According to v2-sregTM, the Al<sub>Au</sub><sup>0</sup> defect (8-fold site) in YAu<sub>2</sub>Al<sub>4</sub>Si [P4/nmm] (32 atoms per supercell) has a DOS near E<sub>F</sub> (about ±0.4 eV) of 0.272 states/eV per atom.
At the rMS-RPBEl level, W<sub>2</sub>TiMoSi<sub>4</sub> [Pmm2] shows a DOS near E<sub>F</sub> (about ±0.4 eV) of 0.487 states/eV per atom.
At the DFT (r2SCAN) level, the B<sub>i</sub><sup>0</sup> defect in Mg<sub>4</sub>YPt<sub>2</sub> [P4<sub>2</sub>/mnm] (28 atoms per supercell) shows a DOS near E<sub>F</sub> (about ±0.4 eV) of 0.466 states/eV per atom.
At the rMS-RPBEl level, HfNb3V2N6 [P3m1] shows a DOS near E<sub>F</sub> (about ±0.4 eV) of 0.314 states/eV per atom.
According to DFT (r2SCAN), the W<sub>Ti</sub> defect (site 1 of 3) in TaTi<sub>5</sub>C<sub>4</sub>Si<sub>2</sub> [P-3m1] (site fraction 1/20) has a DOS near E<sub>F</sub> (about ±0.4 eV) of 0.316 states/eV per atom.
According to TASK, the Bi<sub>i</sub><sup>0</sup> defect in La<sub>5</sub>As<sub>4</sub>Bi [I4/mmm] (30 atoms per supercell) has a DOS near E<sub>F</sub> (about ±0.4 eV) of 0.137 states/eV per atom.
At the DFT (r2SCAN) level, a neutral Mo-on-Hf antisite in HfMoSb [I4/mmm] (30-atom cell) shows a DOS near E<sub>F</sub> (about ±0.4 eV) of 0.407 states/eV per atom.
According to DFT (LDA), the Va<sub>Ga</sub><sup>0</sup> defect (12-fold site) in UCoGa<sub>5</sub> [P4/mmm] (28 atoms per supercell) has a DOS near E<sub>F</sub> (about ±0.4 eV) of 1.049 states/eV per atom, a M<sub>tot</sub> per cell of 0.000 μB and a largest atomic spin magnetic moment of 0.000 μB.
At the DFT (r2SCAN) level, the Sn<sub>Si</sub> defect in L21 Co<sub>2</sub>FeSi (site fraction 1/8) shows a DOS near E<sub>F</sub> (about ±0.4 eV) of 0.328 states/eV per atom, a DOS spin polarization near E<sub>F</sub> of -14.84 %, a M<sub>tot</sub> per cell of 47.9 μB and a largest atomic spin magnetic moment of 3.153 μB.
According to mBEEF, W substituting for Nb in NbCo4Ni [F-43m] (1 in 4) has a DOS near E<sub>F</sub> (about ±0.4 eV) of 0.954 states/eV per atom, a DOS spin polarization near E<sub>F</sub> of -51.91 %, a M<sub>tot</sub> per cell of 23.29 μB and a largest atomic spin magnetic moment of 1.690 μB.
At the hybrid DFT (HSE06) level, the W<sub>Ti</sub> defect (site 3 of 3) in Zr<sub>2</sub>Ti<sub>5</sub>N<sub>7</sub> [I4/mmm] (10% W substitution) shows a DOS near E<sub>F</sub> (about ±0.4 eV) of 0.302 states/eV per atom.
At the HSE06+D3(BJ) level, Ta<sub>4</sub>MoSe<sub>10</sub> [Cm] shows a DOS near E<sub>F</sub> (about ±0.4 eV) of 0.444 states/eV per atom.
According to DFT (r2SCAN), SrMo6S8 [R-3] (remark: doubtful: the cell's symmetry or starting geometry may have kept it from a lower structure) has a DOS near E<sub>F</sub> (about ±0.4 eV) of 0.502 states/eV per atom.
At the DFT (LDA) level, CaLa<sub>3</sub>Se<sub>4</sub> [Cmmm] shows a DOS near E<sub>F</sub> (about ±0.4 eV) of 0.454 states/eV per atom.
According to hybrid DFT (HSE06), Sb substituting for Se (next to 1 Cu, 2 Mn and 1 Rh) in CuMnRhSe4 [Imma] (1 in 16) (remark: not the ground state) has a DOS near E<sub>F</sub> (about ±0.4 eV) of 0.268 states/eV per atom, a DOS spin polarization near E<sub>F</sub> of 45.03 %, a M<sub>tot</sub> per cell of 11.85 μB and a largest atomic spin magnetic moment of 3.904 μB.
At the rev-vdW-DF2 level, Au<sub>9</sub>Ga<sub>2</sub>Bi [P6/mmm] shows a DOS near E<sub>F</sub> (about ±0.4 eV) of 0.301 states/eV per atom.
According to hybrid DFT (HSE06), the Nb<sub>Al</sub> defect in aluminum [Immm] (site fraction 1/48) has a DOS near E<sub>F</sub> (about ±0.4 eV) of 0.375 states/eV per atom.
At the HISS level, the Cd<sub>Sn</sub> defect in NiAuSnSb [P3m1] (site fraction 1/9) shows a DOS near E<sub>F</sub> (about ±0.4 eV) of 0.278 states/eV per atom.
According to HISS, ScZrN [P3m1] has a DOS near E<sub>F</sub> (about ±0.4 eV) of 0.477 states/eV per atom.
According to DFT (PBEsol), the Pd<sub>Au</sub> defect (12-fold site) in Au<sub>4</sub>AgCu<sub>2</sub> [Pbam] (site fraction 1/16) has a DOS near E<sub>F</sub> (about ±0.4 eV) of 0.320 states/eV per atom.
According to DFT (PBEsol), the B<sub>i</sub><sup>0</sup> defect in Zr<sub>3</sub>N [R-3c] (32 atoms per supercell) has a DOS near E<sub>F</sub> (about ±0.4 eV) of 0.760 states/eV per atom.
According to mBEEF, the In<sub>Ge</sub> defect in Ni<sub>5</sub>GeSi [P4/mmm] (site fraction 1/4) has a DOS near E<sub>F</sub> (about ±0.4 eV) of 0.586 states/eV per atom.
At the DFT (r2SCAN) level, the Al<sub>In</sub> defect in Pd<sub>4</sub>In<sub>3</sub> [R-3] (site fraction 1/12) shows a DOS near E<sub>F</sub> (about ±0.4 eV) of 0.349 states/eV per atom.
According to HSEsol, the Pt<sub>Ir</sub> defect in SrCa<sub>2</sub>LaIr [P2/m] (site fraction 1/6) has a DOS near E<sub>F</sub> (about ±0.4 eV) of 0.606 states/eV per atom.